First-principles data

formula & space group & system & functional & remark & result \\
\hline
a-Al₂O₃ on a-InGaZnO₄ & - & Zn atom (bonded to 5 O at 1.94 to 2.29 Å; 3.4 Å from the defect's centre; 0.5 Å into the amorphous InGaZnO4 from the interface) at C on O's site with added H (charge +5; 2.7 Å into the amorphous InGaZnO4 from the interface) in a stack & r²SCAN ΔSCF on HSE06 geometries & atoms' shifts narrowly missed their lab check; one small model of the interface; includes a wider rearrangement of the stack; atoms move off their sites & Zn 2p core-level shift relative to the same atom in the defect-free structure 2.00 eV \\
a-Ga-Zn-O (cation ratio Ga:Zn = 1:5) & - & O atom (neighbours Zn at 1.90 Å (which has 3 O), Zn at 1.93 Å (3 O), Zn at 1.95 Å (5 O), Zn at 2.04 Å (5 O)), pristine, quenched model 2, 1 eV broadening, energies calibrated against the measured ZnO peak & r²SCAN with half a core hole & such values missed their lab check; a learned potential made the glass & leading-edge position of the O K-edge XAS at σ_abs = 0.25 Mb 531.83 eV; E_centroid (O K-edge XAS, 528–548 eV) 538.98 eV; photon energy of the 1st of 3 absorption maxima at the oxygen K edge 533.3 eV; energy of the 2nd of 3 maxima in the oxygen K-edge X-ray absorption spectrum 536.6 eV; O K-edge photoabsorption peak location (no. 3 of 3) 542.8 eV \\
reactant complex of the gas-phase ligand exchange Rh(EtCp)(CO)2 + AlCl3 → RhCl(CO)2 + Al(EtCp)Cl2 & - & total electron spin 0 & r²SCAN-D4//ωB97X-D3(BJ) & not checked against measurements & relative enthalpy at 298 K (vs. separated reactants) -108.5 kJ/mol \\
gas-phase dissociative ionization e⁻ + NbCl5(NMe3) → NbCl5⁺ + NMe3 + 2 e⁻ & - & - & ωB97M-V//ωB97X-D3(BJ) & not checked against measurements & thermochemical onset at 0 K 11.17 eV \\
AlN(10-10), with one NH2 on each top Al and one H on each top N & - & etch step *Al + *NH + HF(g) + HF(g) → *Al-F + *NH-H + HF(g) (HF splitting its H-F bond over Al and NH, with a second HF as the proton's relay), 0.93 nm² cell & rev-vdW-DF2//r²SCAN+rVV10 & not checked against measurements; a higher saddle may lie on the way; other bonds change too; the saddle covers only a later part of the step & kinetic barrier from the starting point of the reaction pathway 0.60 eV; transition state energy ETS referenced to the free reactants -1.50 eV; overall energy barrier (largest increase from any state to a subsequent one, including desorption) 1.46 eV \\
baddeleyite-type HfO₂ & - & scandium atom occupying a hafnium lattice site neighboring interstitial copper (Sc_Hf–Cuᵢ), defect charge of 0 & DFT-r2SCAN & - & Q_O (Bader, single atom at r = 3.2 Å from the defect centre) -1.36 e; mean QTAIM charge q(Hf) of 2 atoms 3.4 Å from the centre of the defect 2.64 e; Q_O (Bader, single atom at r = 3.6 Å from the defect centre) -1.37 e; Q_Hf (Bader, single atom at r = 3.7 Å from the defect centre) 2.61 e; Q_Hf (Bader, single atom at r = 3.9 Å from the defect centre) 2.66 e; Q_O (Bader, single atom at r = 5.4 Å from the defect centre) -1.35 e \\
α-cristobalite SiO₂(101) terminated by 4.9 non-geminal single silanol groups per nm² & - & reaction O-SiH2I* + OH → O-SiH2(OH)* + I (ligand's substitution by a radical; following O-H* + SiH2I2 → O-SiH2I* + HI; the grafted Si is bonded to one O of the surface), surface cell area 1.63 nm² & r²SCAN+rVV10 & not checked against measurements; the products apart lie too high, without the free I atom's spin-orbit coupling & ΔE_rxn from the separated reactants to the separated products -2.07 eV; E_des (product) 0.24 eV \\
wurtzite gallium nitride & P63mc & Tc replacing Ga, charge +1, spin 1/2, about Cs symmetry, nucleus: Ga with 4 N at 1.93 to 1.98 Å, 3.15 Å from the atom with the most spin, mean of 4 alike & DFT-HSE06 & the isotropic part lacks core polarization & gallium-69 hyperfine parameter along the principal axis of weakest coupling 16.8 MHz; intermediate-magnitude principal value of the ⁶⁹Ga hyperfine tensor 17.2 MHz; ⁶⁹Ga principal hyperfine coupling constant (largest in magnitude) 22.5 MHz \\
a-Ga-Zn-O (cation ratio Ga:Zn = 5:1) & - & O atom (bonded to 3 Ga; 2.90 Å from the defect) at interstitial H (charge -1; as H on metal; nearest metals Ga at 1.6 Å, Ga at 2.3 Å, Ga at 2.8 Å, Ga at 2.9 Å and Zn at 3.0 Å) & DFT-r2SCAN & such values missed their lab check; a learned potential made the glass; usually not the lowest form at this charge & ¹⁷O C_Q 6.09 MHz; asymmetry parameter η of the electric field gradient tensor 0.41 \\
TiSi₂ & Cmcm & diffusion of interstitial boron, B kick-out mechanism on the Si sublattice, rate-limiting saddle for three-dimensional diffusion, 3 Si and 1 Ti around B, host Si relaxed off-site & DFT-r2SCAN & - & lower vibrational energy ħω of B perpendicular to the migration path (host atoms fixed) 52 meV; upper local-mode energy ħω_⊥ of boron transverse to the path (frozen host) 104 meV \\
one P atom on free-standing monolayer 1H-WSe2 with two Se vacancies, one in each face and as close as they can be & - & - & HSE06-D3(BJ) on r²SCAN+rVV10 geometries & r2SCAN+rVV10 missed the one such barrier measured; bonds of the sheet break open; partly strain, at r2SCAN+rVV10's lattice constant & energy of the membrane-crossing transition state relative to the separated atom and sheet -3.96 eV; energy at the highest point of the path through the sheet, relative to an adatom on the pristine sheet -3.45 eV \\
TiN(001)/a-HfO₂/TiN(001) stack & - & O atom (bonded to 2 Hf at 2.03 to 2.17 Å and 1 Ti at 2.15 Å; bonded to the added Ti; 4.3 Å into the amorphous HfO2 from the electrode's outer plane) at Ti on Hf's site (2.1 Å into the amorphous HfO2 from the electrode's outer plane) in a stack & PBEsol ΔSCF on r²SCAN geometries & atoms' shifts narrowly missed their lab check; one small model of the interface; the stack has a lower, rebuilt form; the oxide's binding energies are probably too high & O 1s core-electron binding energy (CEBE) from the Fermi level, with one-line calibration to experiment 531.09 eV \\
an antiparallel bilayer of MgBr2 on SnSe2 with its upper layer shifted 5/6 of the cell's long diagonal from AbC CbA stacking & - & sites lettered from the bottom, anions in capitals, strained to a common lattice, AbC AcB is at 1/3 & r²SCAN+rVV10 & not checked against measurements & total energy relative to the AbC AcB stacking 37.30 meV per unit cell; perpendicular distance between facing atomic planes of neighbouring layers 3.649 Å; dipole potential step (upper vacuum relative to lower vacuum) 67.7 mV \\
the reaction Al(CH3)2(Cp)* → Al(CH3)2* + (Cp)* on Al-terminated RuAl(100) & - & - & harmonic transition-state theory on rev-vdW-DF2 & this method missed its lab check on barriers; an adsorbate's ring lies on the surface, and has nearly left its metal & log₁₀ of the forward rate constant kf (s⁻¹) at 200 °C 11.6; log₁₀ of the forward rate constant kf (s⁻¹) at 300 °C 11.9; log₁₀ of the forward rate constant kf (s⁻¹) at 400 °C 12.2 \\
β-Si3N4(0001) with 6.0 NH2 and 6.0 NH per nm² & - & reaction N-H* + V(NMe2)4 → N-V(NMe2)3* + HNMe2 (first ligand exchange), 1.50 nm² cell & ωB97M-V//r²SCAN+rVV10 & not checked against measurements; includes a rearrangement after desorption & E_des (product) -0.71 eV \\
amorphous oxide with a metal composition of In:Ga:Zn = 2:3:1 & - & In atom (with a share of the trapped electrons; neighbours O at 2.09, 2.13, 2.15 and 2.62 Å; nearest metal In at 2.88 Å; 3.48 Å from the defect) at interstitial H (charge -1; as a hydroxyl; nearest metals Ga at 2.5 Å, In at 2.6 Å, In at 2.7 Å, In at 3.0 Å and In at 3.2 Å) & DFT-r2SCAN & a learned potential made the glass; it may ionize in a larger cell; metals trap two of the electrons, and in HSE06 such forms are almost never as stable as charge +1 & change in s-orbital occupation in the atomic sphere relative to the same atom in the defect-free structure 0.16 \\
hydroxylated anatase TiO2(001), with 4.7 terminal OH per nm² & - & recoil ejection of Ti(OH) from the surface, Ti(OH) launched outward along the surface normal with 16.73 eV, all its atoms at one velocity, 4 Ti-O surface bonds, Ti 2.25 Å below the highest atom, 1.28 nm² cell at 0 K, single run, the outgoing fragment being the kicked atoms with any ligands still hanging on, minus any that broke away & r²SCAN molecular dynamics & - & departing fragment's kinetic energy normal to the surface at 7.63 fs 15.17 eV; departing fragment's kinetic energy normal to the surface at 15.18 fs 12.46 eV; departing fragment's kinetic energy normal to the surface at 24.36 fs 9.00 eV; departing fragment's kinetic energy normal to the surface at 34.78 fs 5.64 eV; departing fragment's kinetic energy normal to the surface at 48.9 fs 3.45 eV; departing fragment's kinetic energy normal to the surface at 67.44 fs 1.66 eV \\
Ti-terminated C49 TiSi2(010) / 7 atomic planes of Ta-terminated rock-salt TaN(111) / Ti-terminated C49 TiSi2(010) junction & - & bottom layer first, near-coincidence cell with 8, 12 and 8 surface unit cells, strain no more than 2.9%, twist angles between neighbouring crystals' close-packed directions θ1 = 11°, θ2 = 11° & r²SCAN + Landauer transport & this method missed its lab check on sharp joins of pure metals; an idealized interface; may not be converged & areal resistance 14.5 fΩ m²; mean electron reflection probability 76.4 %; Landauer conductance per unit area 0.05279 ×10¹⁵ S/m² \\
CH₃CH₂I(a) → CH₃CHI(a) + H(a) on Ir(111) precovered with 1.9 hexafluoroacetylacetonato ligands/nm² & - & 1.61 nm² cell, hfac: hexafluoroacetylacetonate & harmonic transition-state theory on r²SCAN+rVV10//rev-vdW-DF2 & the same calculation in rev-vdW-DF2 missed its lab check on clean surfaces' barriers & log₁₀ of the forward rate constant kf (s⁻¹) at 200 °C 5.5; log₁₀ of the forward rate constant kf (s⁻¹) at 300 °C 6.6; log₁₀ of the forward rate constant kf (s⁻¹) at 400 °C 7.4; lg(k_rev/s⁻¹) at 300 °C, site-normalised, unit coverages 6.9 \\
elementary step HCHO* → CH₂* + O* on D0₂₃-type ZrAl₃(110) with Al termination & - & - & r²SCAN+rVV10//rev-vdW-DF2 & not checked against measurements & reaction energy at infinite separation of the adsorbed species -2.15 eV \\
clean Si(001)-2×1 & - & band of the Ge-N stretch of NH2 bonded to Ge (mixed with the wag of NH2 bonded to Ge; one mode per cell) at the reacting site after the step NH3(g) → NH2* + H* (at neighbouring atoms of two dimers in one row (bare Ge and bare Ge)), 2.4 nm² cell & DFT-PBEsol & not checked against measurements; the product may have lower forms; rough, from few k-points & in-plane infrared intensity Ix + Iy per cell 61 km/mol \\
[Rh(C₃H₄N₂)(OH)(H₂O)₄]²⁺ dissolved in water & - & octahedral, singlet, ligand bound by 1 ring N, protonated at ring N; ligand, in any protonation state: pyrazole & ωB97M-V/SMD//B3LYP-D4 with 12 explicit outer waters & - & net intrinsic atomic orbital charge of the outer-sphere water molecules 0.50 e \\
pristine MgO(100) surface & - & reaction Mg* + 2 HCl(g) + NMe3(g) → Mg vacancy holding 2 H + MgCl2(NMe3)(g) at a top Mg atom (originally bonded to 5 O), surface unit cell of 1.41 nm² & ωB97M-V//r²SCAN+rVV10 & not checked against measurements & overall ΔE per removed atom -0.31 eV \\
zinc-blende GaAs & F-43m & Te on As's site next to a vacancy of Ga, in its lowest form at each charge & DFT-HSE06 & - & Ω_rel for q = -2 with EF at the valence-band maximum -5.5 Å³; relaxation volume of the defect with charge -2, electron chemical potential at the CBM -43.0 Å³; ∂E^f/∂ε_biax, (001) plane, tensile ε > 0, q = -2, EF = VBM 29 meV/%; minimum ∂E_form/∂ε over orientations, uniaxial tension along [110] with lateral relaxation, charge state -2, Fermi level at Ev 9 meV/%; max ∂E_form/∂ε for [110] uniaxial stress, tension positive, maximum taken over orientations, charge state q = -2, εF = VBM 19 meV/% \\